Within PBEsol ΔSCF on r²SCAN+rVV10 geometries, a surface Al atom (bonded to 3 O, and to O of the adsorbate; 0.4 Å above the adsorbate-free surface's top heavy atom) beside reacted hexafluoroacetylacetone (enol) (split into C5HF6O2 (on Al) and H (on O)) on clean α-Al2O3(0001) slab (θ = 0.73 nm⁻²) (remark: its lab check passed, but had no case like this; its calibration, in a metal, may not carry over; other products may be lower) is found to have a BE(Al 2p3/2) relative to E_vac of the surface prior to adsorption (single-line experimental calibration) of 79.29 eV.